Relaxed structures from a DFT study of the aqueous cleavage of the Al-O bond of Al(OH)2(H2O)-OAl(OH)2(H2O) (a cluster model of Al2O3) by H2O2 (keeping its O-O bond); 3 further explicit waters

They can include metastable forms and fragments. Learned potentials proposed many of the starting structures.

An intermediate (2 Al, 16 H and 12 O atoms, singlet), relaxed in B3LYP-D4 in a continuum of water:
30
pbc="F F F"
O -1.594 1.94 -0.128
Al 0.076 1.78 -0.672
O 0.094 1.985 -2.42
O 1.193 2.79 0.232
O 0.445 0.075 -0.265
Al -0.333 -1.426 0.58
O -2.039 -0.444 0.717
O -1.128 -2.834 1.372
O 0.123 -0.549 2.311
O 1.302 -2.362 0.492
O 2.415 -1.615 -0.089
O 2.074 1.249 2.261
O -0.883 -2.023 -1.246
O -1.202 -0.272 -3.217
H 0.875 0.118 2.32
H 0.952 2.034 -2.865
H 1.816 1.883 1.537
H 1.802 3.376 -0.236
H -1.99 0.528 0.424
H -0.596 -3.639 1.408
H 0.269 -1.155 3.053
H -2.78 -0.845 0.238
H -1.034 -1.347 -1.973
H 2.965 -1.411 0.687
H 2.123 1.783 3.068
H -1.842 2.687 0.434
H -1.618 -2.653 -1.28
H 1.378 -0.208 -0.398
H -2.129 -0.023 -3.351
H -0.734 0.578 -2.995

An intermediate (2 Al, 16 H and 12 O atoms, singlet), relaxed in B3LYP-D4 in a continuum of water:
30
pbc="F F F"
O -2.036 -1.371 -0.291
Al -1.154 -1.04 1.202
O -2.016 0.019 2.308
O -0.587 -2.561 1.871
O 0.215 -0.019 0.635
Al 0.986 0.659 -0.994
O 1.654 1.304 -2.539
O -0.586 -0.049 -1.921
O 2.201 1.526 0.08
O -0.234 2.372 -0.735
O 0.53 3.438 -0.125
O -2.275 2.272 0.874
O 1.405 -3.235 0.185
O 1.91 -1.045 -1.171
H -2.214 -2.29 -0.531
H -2.815 -0.312 2.742
H -1.247 -0.6 -1.374
H -0.33 -2.588 2.803
H 2.167 -1.322 -2.063
H -1.093 0.571 -2.467
H 3.035 1.734 -0.362
H 0.78 0.311 1.35
H -1.022 2.275 -0.097
H 1.354 2.895 0.117
H -2.232 1.481 1.481
H -2.254 3.048 1.454
H 0.705 -3.051 0.871
H 2.192 -3.5 0.684
H 1.269 0.952 -3.351
H 1.693 -1.875 -0.639

The reactants' complex (2 Al, 16 H and 12 O atoms, singlet), relaxed in B3LYP-D4 in a continuum of water:
30
pbc="F F F"
O -0.023 -2.678 1.225
Al -0.035 -0.921 1.187
O 1.671 -0.76 2.235
O -0.812 0.189 2.343
O 0.811 -0.075 -0.211
Al 1.596 1.553 -0.232
O 0.228 2.624 -0.533
O 2.872 1.672 -1.417
O 2.267 1.616 1.399
O -2.352 2.037 1.294
O -2.166 1.686 -0.096
O -1.894 -2.595 -1.947
O -1.722 -0.959 0.214
O 0.153 -0.863 -2.666
H 0.714 -3.116 1.669
H 2.36 -1.403 2.002
H -1.653 -3.522 -1.786
H -0.267 0.524 3.066
H 0.355 3.579 -0.612
H 2.629 1.915 -2.321
H 3.07 2.122 1.58
H 0.521 -0.372 -1.121
H -1.774 1.354 1.766
H 2.064 0.154 2.051
H -2.739 -2.628 -2.424
H -1.261 2.089 -0.308
H -1.813 -1.559 -0.567
H -1.994 -0.044 -0.062
H -0.215 -0.128 -3.18
H -0.592 -1.493 -2.548
